We ran transition-state theory on HSE06-D3(BJ)//r²SCAN+rVV10 on the etch step (*Si)SiI3 + HCl(g) → *SiH + SiI3Cl(g) (HCl breaking the last Si-Si back bond) on Si(111), with one H on each top Si atom (1.15 nm² cell) (remark: r2SCAN+rVV10 missed its lab check on barriers; a lower path may exist) and found that its log10 of the rate of crossing the barrier in s⁻¹ (from the gas at 1 Torr, per free site, 25 °C) is -34.2, its log10 of the rate of crossing the barrier in s⁻¹ (from the gas at 1 Torr, per free site, 250 °C) is -18.3, its log10 of the rate of crossing the barrier in s⁻¹ (from the gas at 1 Torr, per free site, 600 °C) is -9.7, its log10 of the rate constant of crossing the barrier in s⁻¹ (from the adsorbed state, 25 °C) is -29.3, its log10 of the rate constant of crossing the barrier in s⁻¹ (from the adsorbed state, 250 °C) is -11.8 and its log10 of the rate constant of crossing the barrier in s⁻¹ (from the adsorbed state, 600 °C) is -2.5. We ran transition-state theory on HSE06-D3(BJ)//r²SCAN+rVV10 with a CCSD(T) cluster correction on the etch step (*O)2Si(OH)2 + H3PO4(g) → (*O)Si(OH)2(OPO(OH)2) + *OH (H3PO4 breaking the Si-O back bond) on (0001)-oriented α-quartz (SiO₂) with 9.7 × 10¹⁴ geminal surface hydroxyls per cm² (A_cell = 1.44 nm²) (remark: r2SCAN+rVV10 missed its lab check on barriers) and found that its log10 of the rate of crossing the barrier in s⁻¹ (from the gas at 1 Torr, per free site, 250 °C) is -11.1, its log10 of the rate of crossing the barrier in s⁻¹ (from the gas at 1 Torr, per free site, 600 °C) is -7.0, its log10 of the rate constant of crossing the barrier in s⁻¹ (from the adsorbed state, 25 °C) is -22.4, its log10 of the rate constant of crossing the barrier in s⁻¹ (from the adsorbed state, 250 °C) is -8.0 and its log10 of the rate constant of crossing the barrier in s⁻¹ (from the adsorbed state, 600 °C) is -0.3. We ran transition-state theory on r²SCAN+rVV10 on the reaction Si2H6(g) + Cl* → SiH3* + SiH3Cl(g) (exchange with a surface group; the two bonds swap partners) at a surface Ge atom next to Ge on Cl-covered Si(001)-2×1 (in-plane supercell area 2.36 nm²) (remark: not checked against measurements) and found that its log10 of the rate of crossing the barrier in s⁻¹ (from the gas at 1 Torr, per free site, 400 °C) is -12.9, its log10 of the rate of crossing the barrier in s⁻¹ (from the gas at 1 Torr, per free site, 600 °C) is -9.5, its log10 of the rate of crossing the barrier in s⁻¹ (from the gas at 1 Torr, per free site, 800 °C) is -7.4, its log10 of the rate of crossing the barrier in s⁻¹ (from the gas at 1 Torr, per free site, 1000 °C) is -5.9 and its log10 of the rate constant of crossing the barrier in s⁻¹ (from the adsorbed state, 400 °C) is -4.6.